Computed values

| Formula | Space group | Theory | Result |
|---|---|---|---|
| TiPtGa | P6_3/mmc | r2SCAN meta-GGA | mean Bader basin volume (Ti) 10.3 Å³; mean Bader basin volume (Pt) 22.5 Å³; mean Bader basin volume (Ga) 13.1 Å³ |
| Nd4Ni3O8 | I4/mmm | r2SCAN+U | mean Bader basin volume (Nd) 15.9 Å³; mean Bader basin volume (Ni) 12.0 Å³; mean Bader basin volume (O) 12.3 Å³ |
| LiAgF2 | C2/m | r2SCAN meta-GGA | mean Bader basin volume (Li) 2.9 Å³; mean Bader basin volume (Ag) 16.6 Å³; mean Bader basin volume (F) 12.9 Å³ |
| K2CuAl3F12 | R-3m | r2SCAN meta-GGA | mean Bader basin volume (K) 22.0 Å³; mean Bader basin volume (Cu) 12.9 Å³; mean Bader basin volume (Al) 3.0 Å³; mean Bader basin volume (F) 14.2 Å³ |
| NaTl3In2Cl6 | C2/m | r2SCAN+rVV10 | mean Bader basin volume (Na) 9.4 Å³; mean Bader basin volume (Tl) 30.5 Å³; mean Bader basin volume (In) 28.5 Å³; mean Bader basin volume (Cl) 31.4 Å³ |
| Pd4SnSb3 | Imm2 | r2SCAN meta-GGA | mean Bader basin volume (Pd) 18.7 Å³; mean Bader basin volume (Sn) 20.6 Å³; mean Bader basin volume (Sb) 22.7 Å³ |
| Fe6Co | C2/m | r2SCAN meta-GGA | mean Bader basin volume (Fe) 11.5 Å³; mean Bader basin volume (Co) 11.9 Å³ |
| LaPdP | P63/mmc | r2SCAN meta-GGA | mean Bader basin volume (La) 20.8 Å³; mean Bader basin volume (Pd) 20.6 Å³; mean Bader basin volume (P) 22.1 Å³ |
| Nb2IrSe6 | C2/m | r2SCAN+rVV10 | mean Bader basin volume (Ir) 17.0 Å³; mean Bader basin volume (Nb) 13.0 Å³; mean Bader basin volume (Se) 26.1 Å³ |
| Sc3P2Se | P6_3/mmc | r2SCAN meta-GGA | mean Bader basin volume (Sc) 10.8 Å³; mean Bader basin volume (P) 27.2 Å³; mean Bader basin volume (Se) 29.4 Å³ |
| AgAuTe2 | C2/m | r2SCAN+rVV10 | mean Bader basin volume (Ag) 20.3 Å³; mean Bader basin volume (Au) 23.4 Å³; mean Bader basin volume (Te) 28.0 Å³ |
| ScRuCu2 | P4/mmm | r2SCAN meta-GGA | mean Bader basin volume (Sc) 9.6 Å³; mean Bader basin volume (Ru) 18.7 Å³; mean Bader basin volume (Cu) 13.8 Å³ |
| Li3MnCl6 | P2_1/c | r2SCAN+U | mean Bader basin volume (Li) 3.9 Å³; mean Bader basin volume (Mn) 9.7 Å³; mean Bader basin volume (Cl) 30.2 Å³ |
| TlCoNbS3 | P2_1/m | r2SCAN meta-GGA | mean Bader basin volume (Tl) 28.9 Å³; mean Bader basin volume (Co) 11.4 Å³; mean Bader basin volume (Nb) 12.4 Å³; mean Bader basin volume (S) 24.0 Å³ |
| C29H35NO6 | P1 | r2SCAN+rVV10 | mean Bader basin volume (C) 9.4 Å³; mean Bader basin volume (H) 6.7 Å³; mean Bader basin volume (O) 15.3 Å³; mean Bader basin volume (N) 10.8 Å³ |
| LaMg3Ga2 | Immm | r2SCAN meta-GGA | mean Bader basin volume (La) 25.6 Å³; mean Bader basin volume (Mg) 9.4 Å³; mean Bader basin volume (Ga) 42.4 Å³ |
| V2Ni9Rh | P4/mmm | r2SCAN meta-GGA | mean Bader basin volume (V) 9.0 Å³; mean Bader basin volume (Ni) 11.1 Å³; mean Bader basin volume (Rh) 14.6 Å³ |
| BaYB12 | Fm-3m | r2SCAN meta-GGA | mean Bader basin volume (Ba) 20.9 Å³; mean Bader basin volume (Y) 15.8 Å³; mean Bader basin volume (B) 9.1 Å³ |
| C20H19NO4S | P1 | r2SCAN+rVV10 | mean Bader basin volume (C) 9.5 Å³; mean Bader basin volume (H) 6.4 Å³; mean Bader basin volume (O) 17.2 Å³; mean Bader basin volume (N) 11.7 Å³; mean Bader basin volume (S) 25.1 Å³ |
| Ba5P5Br3 | C2/m | r2SCAN+rVV10 | mean Bader basin volume (Ba) 28.2 Å³; mean Bader basin volume (P) 30.6 Å³; mean Bader basin volume (Br) 42.7 Å³ |
| CaGaAs | Cmcm | r2SCAN meta-GGA | mean Bader basin volume (Ca) 14.3 Å³; mean Bader basin volume (Ga) 20.7 Å³; mean Bader basin volume (As) 35.6 Å³ |
| LaIr3Ga4 | P4/mmm | r2SCAN meta-GGA | mean Bader basin volume (La) 20.5 Å³; mean Bader basin volume (Ir) 23.7 Å³; mean Bader basin volume (Ga) 13.7 Å³ |
| CoTi3Sn2(PO4)6 | P1 | r2SCAN+U | mean Bader basin volume (Co) 9.4 Å³; mean Bader basin volume (Ti) 6.8 Å³; mean Bader basin volume (Sn) 24.2 Å³; mean Bader basin volume (P) 2.8 Å³; mean Bader basin volume (O) 15.6 Å³ |
| ZrTi2Rh4As4 | Pm | r2SCAN meta-GGA | mean Bader basin volume (Zr) 13.4 Å³; mean Bader basin volume (Ti) 10.5 Å³; mean Bader basin volume (Rh) 18.0 Å³; mean Bader basin volume (As) 18.9 Å³ |